Task: estimate the PET-OMat-S (machine-learned potential) result for TiCuAl2 [R3m].
Answer: formation energy -0.09 eV per atom

Task: estimate the DFT-PBEsol result for H3Cu2O3I [R-3m] (remark: doubtful).
Answer: formation energy -0.72 eV per atom

Q: What does SCAN give for WTi2VO8 [Pmmm] (remark: doubtful: it includes the strain energy of another functional's geometry)?
A: The formation energy is -2.84 eV per atom.

Task: estimate the DFT-r2SCAN result for LuTl3 [Pm-3m] (remark: doubtful: it includes the strain energy of another functional's geometry).
Answer: formation energy -0.18 eV per atom

Q: What does DFT (LDA) give for TiSi3O8 [C2/m] (remark: doubtful: it includes the strain energy of another functional's geometry)?
A: The formation energy is -3.18 eV per atom.

Task: estimate the DFT-PBE result for Hf3TiN4 [Imm2] (remark: doubtful: it includes the strain energy of another functional's geometry).
Answer: formation energy -1.84 eV per atom

Q: What does DFT-PBEsol give for CrRu3Si4 [R3]?
A: The formation energy is -0.61 eV per atom.

Q: What does vdW-DF-cx give for NbMoSe2Te2 [P3m1] (remark: doubtful: it includes the strain energy of another functional's geometry)?
A: The formation energy is -0.51 eV per atom.

Q: What does PBE+D3(BJ) give for Hg2AsCl [P3m1]?
A: The formation energy is -0.11 eV per atom.

Task: estimate the WC result for BaCdC2O6 [R-3m] (remark: doubtful: it includes the strain energy of another functional's geometry).
Answer: formation energy -1.81 eV per atom

Task: estimate the PET-OMat-S (machine-learned potential) result for InB4P5 [Cm].
Answer: formation energy -0.17 eV per atom

Task: estimate the SevenNet-0+D3(BJ) (machine-learned potential) result for ScAlO3 [C2/m].
Answer: formation energy -3.37 eV per atom

Q: What does PET-OMat-S (machine-learned potential) give for FeCoPd2 [Fm-3m]?
A: The formation energy is 0.11 eV per atom.

Task: estimate the WC result for TiNbAl2 [Cmmm] (remark: doubtful: it includes the strain energy of another functional's geometry).
Answer: formation energy -0.37 eV per atom

Task: estimate the PET-OMAD-S (machine-learned potential) result for ordered Si0.5Sn0.5 [C2/c].
Answer: formation energy 0.15 eV per atom

Q: What does SevenNet-l3i5 (machine-learned potential) give for a 2D slab of BiSbTe3?
A: The formation energy is -0.19 eV per atom.

Q: What does DFT-PBE give for Ru2NiSi6 [Immm]?
A: The formation energy is -0.35 eV per atom.

Q: What does DFT-r2SCAN give for MgLiP [P-62m] (remark: doubtful: it includes the strain energy of another functional's geometry)?
A: The formation energy is -0.80 eV per atom.

Q: What does optB88-vdW give for AuAg4In3 [P-6m2] (remark: doubtful: it includes the strain energy of another functional's geometry)?
A: The formation energy is 0.08 eV per atom.

Task: estimate the PET-OMat-S (machine-learned potential) result for Y6ScInN8 [R-3m].
Answer: formation energy -1.54 eV per atom

Task: estimate the PBE+D3(BJ) result for NbReS2Se2 [Cm].
Answer: formation energy -0.85 eV per atom

In experiments on TiO2 (P42/mnm), the formation enthalpy is -945 kJ/mol (rutile, 298 K).
Q: What does LAK give for rutile TiO2 [P42/mnm] (remark: doubtful: it includes the strain energy of another functional's geometry)?
A: The formation energy is -3.42 eV per atom.

Q: What does DFT-r2SCAN give for CuIn [R-3m]?
A: The formation energy is 0.18 eV per atom.

Task: estimate the SevenNet-0 (machine-learned potential) result for LaNbInC [P63mc].
Answer: formation energy -0.33 eV per atom

Task: estimate the MS2 result for Mg2GeHfO6 [Cc] (remark: doubtful: it includes the strain energy of another functional's geometry).
Answer: formation energy -2.51 eV per atom

In experiments on NbF5 (MoF5 type, C2/m), the formation enthalpy is -3.133 eV/atom.
Q: What does PET-MAD-S 1.6 (machine-learned potential) give for NbF5 [I4/m] (remark: doubtful: it includes the strain energy of another functional's geometry)?
A: The formation energy is -3.27 eV per atom.

When AlN (hexagonal, P63mc) is measured, the formation enthalpy is -318.6 kJ/mol, or -1.651 eV/atom.
Task: estimate the DFT (LDA) result for AlN [P63/mmc] (remark: doubtful: it includes the strain energy of another functional's geometry).
Answer: formation energy -1.26 eV per atom

Task: estimate the PBE+U result for CuMnVO4 [Cmcm].
Answer: formation energy -1.93 eV per atom

Task: estimate the DFT-PBEsol result for LiGe2C4 [Amm2] (remark: doubtful: it includes the strain energy of another functional's geometry).
Answer: formation energy 0.61 eV per atom

Task: estimate the PBE+rVV10L result for LiMgSn [P63/mmc] (remark: doubtful: it includes the strain energy of another functional's geometry).
Answer: formation energy -0.24 eV per atom

Q: What does DFT (LDA) give for Ta2WCN2 [Amm2]?
A: The formation energy is -1.00 eV per atom.

Q: What does DFT-PBEsol give for Sr2TiSnO6 [Pmm2]?
A: The formation energy is -2.76 eV per atom.